Computed values

DFT-r2SCAN predicts that an O atom (bonded to 2 In and 2 Zn; 2.70 Å from the defect) at interstitial H (charge -1; as H on metal; nearest metals In at 1.9 Å, In at 2.0 Å, In at 2.8 Å, Zn at 3.0 Å and In at 3.2 Å) in amorphous In-Zn oxide (In:Zn = 5:1) (remark: not checked against measurements; a learned potential made the glass; usually not the lowest form at this charge; includes a lasting rearrangement of the glass; without the cell's charged background, about 0.2 eV higher per unit of positive charge; with the core hole its sign may differ) has an initial-state O 1s binding-energy shift (relative to its element's mean in the defect-free film) of -0.23 eV and an initial-state O 1s binding-energy shift (relative to the same atom without the defect) of -0.04 eV.